CdZn3Te4 (P-43m), interstitial Cu by r²SCAN+rVV10 (remark: may include the filling of a band) -> interstitial copper binding energy -2.37 eV
Zr2GaC (P63/mmc), interstitial Cu by DFT-r2SCAN -> interstitial copper binding energy 0.60 eV, V(host + one Cu atom) − V(host) 5.1 Å3, change in total magnetic moment of the cell on adding one Cu atom 0.00 μB
Al3O3N (#166), interstitial copper atom (Cu_i) by DFT-r2SCAN (remark: with the framework broken) -> interstitial copper binding energy -8.09 eV
Ba2Hf3O8 (#12), interstitial copper atom (Cu_i) by DFT-r2SCAN (remark: may include the filling of a band) -> interstitial copper binding energy -3.52 eV
HfTa2C2 (#71), interstitial copper atom (Cu_i) by DFT-r2SCAN -> interstitial copper binding energy -1.99 eV, V(host + one Cu atom) − V(host) 10.7 Å3, change in total magnetic moment of the cell on adding one Cu atom 0.00 μB
In3AlN4 (Cm), interstitial Cu by DFT-r2SCAN (remark: may include the filling of a band, with the framework broken) -> interstitial copper binding energy -2.75 eV
Zr5Al3C (#193), interstitial copper atom (Cu_i) by DFT-r2SCAN -> interstitial copper binding energy -1.02 eV, V(host + one Cu atom) − V(host) 13.2 Å3, change in total magnetic moment of the cell on adding one Cu atom 0.00 μB
Hf4CN (#109), interstitial copper atom (Cu_i) by DFT-r2SCAN -> interstitial copper binding energy -2.31 eV, V(host + one Cu atom) − V(host) 9.5 Å3, change in total magnetic moment of the cell on adding one Cu atom 0.00 μB
MgCd3Te4 (#215), interstitial copper atom (Cu_i) by DFT-r2SCAN (remark: sensitive to the k-mesh) -> interstitial copper binding energy -2.23 eV
Ca3Pd4Bi8 (#55), interstitial copper atom (Cu_i) by r²SCAN+rVV10 -> interstitial copper binding energy -0.81 eV, V(host + one Cu atom) − V(host) 14.1 Å3, change in total magnetic moment of the cell on adding one Cu atom 0.00 μB
Hf5Al2C3 (#166), interstitial copper atom (Cu_i) by DFT-r2SCAN -> interstitial copper binding energy 0.63 eV, V(host + one Cu atom) − V(host) 4.8 Å3, change in total magnetic moment of the cell on adding one Cu atom 0.00 μB
Ti3AlC4 (#221), interstitial copper atom (Cu_i) by DFT-r2SCAN -> interstitial copper binding energy -3.27 eV, V(host + one Cu atom) − V(host) 16.1 Å3, change in total magnetic moment of the cell on adding one Cu atom 0.00 μB
Hf2NbC2 (#15), interstitial copper atom (Cu_i) by DFT-r2SCAN -> interstitial copper binding energy -1.80 eV, V(host + one Cu atom) − V(host) 11.4 Å3, change in total magnetic moment of the cell on adding one Cu atom 0.00 μB
Ti2AlN MAX phase, interstitial copper atom (Cu_i) by DFT-r2SCAN -> interstitial copper binding energy -1.21 eV, V(host + one Cu atom) − V(host) 9.4 Å3, change in total magnetic moment of the cell on adding one Cu atom 0.00 μB
Hf2TiN (#71), interstitial copper atom (Cu_i) by DFT-r2SCAN -> interstitial copper binding energy -2.32 eV, V(host + one Cu atom) − V(host) 14.0 Å3, change in total magnetic moment of the cell on adding one Cu atom 0.00 μB
In2Al4O9 (#165), interstitial copper atom (Cu_i) by DFT-r2SCAN (remark: may include the filling of a band, with the framework broken) -> interstitial copper binding energy -5.57 eV
beta-Ga2Se3 (#9), interstitial copper atom (Cu_i) by DFT-r2SCAN (remark: may include the filling of a band) -> interstitial copper binding energy -1.04 eV
HoY3Fe4Ge8O28 (#1), interstitial copper atom (Cu_i) by r²SCAN+U (remark: 4f moments left out) -> interstitial copper binding energy -1.98 eV, V(host + one Cu atom) − V(host) 12.3 Å3, change in total magnetic moment of the cell on adding one Cu atom 1 μB
FeAl6 (#63), interstitial copper atom (Cu_i) by DFT-r2SCAN -> interstitial copper binding energy -1.03 eV, V(host + one Cu atom) − V(host) 12.7 Å3, change in total magnetic moment of the cell on adding one Cu atom 0.00 μB
Nd2MgTiO6 (#14), interstitial copper atom (Cu_i) by DFT-r2SCAN (remark: in a cell of 20 atoms) -> interstitial copper binding energy -4.79 eV, V(host + one Cu atom) − V(host) 18.4 Å3
AlTaO4 (#12), interstitial copper atom (Cu_i) by DFT-r2SCAN (remark: in a cell of 24 atoms) -> interstitial copper binding energy -3.23 eV, V(host + one Cu atom) − V(host) 1.2 Å3
MgHg2Se2S (Cmc21), interstitial Cu by r²SCAN+rVV10 (remark: may include the filling of a band) -> interstitial copper binding energy -1.32 eV
FeGa (#166), interstitial copper atom (Cu_i) by DFT-r2SCAN -> interstitial copper binding energy -1.24 eV, V(host + one Cu atom) − V(host) 14.1 Å3, change in total magnetic moment of the cell on adding one Cu atom -0.25 μB
Zn2TeSe (R3m), interstitial Cu by r²SCAN+rVV10 (remark: may include the filling of a band) -> interstitial copper binding energy -2.31 eV
GaGe2Sb (I-42d), interstitial Cu by r²SCAN+rVV10 -> interstitial copper binding energy -1.64 eV, V(host + one Cu atom) − V(host) 12.2 Å3, change in total magnetic moment of the cell on adding one Cu atom 0.00 μB
Ta4GaC3 (#194), interstitial copper atom (Cu_i) by DFT-r2SCAN -> interstitial copper binding energy -0.94 eV, V(host + one Cu atom) − V(host) 7.6 Å3, change in total magnetic moment of the cell on adding one Cu atom 0.00 μB
Ti2WPd (#123), interstitial copper atom (Cu_i) by DFT-r2SCAN -> interstitial copper binding energy -3.31 eV, V(host + one Cu atom) − V(host) 18.4 Å3, change in total magnetic moment of the cell on adding one Cu atom 0.00 μB
G-La2Si2O7, interstitial copper atom (Cu_i) by DFT-r2SCAN -> interstitial copper binding energy -3.32 eV, V(host + one Cu atom) − V(host) 7.5 Å3, change in total magnetic moment of the cell on adding one Cu atom 1 μB
PtN2 (#205), interstitial copper atom (Cu_i) by DFT-r2SCAN -> interstitial copper binding energy -9.01 eV, V(host + one Cu atom) − V(host) 20.0 Å3, change in total magnetic moment of the cell on adding one Cu atom 0.00 μB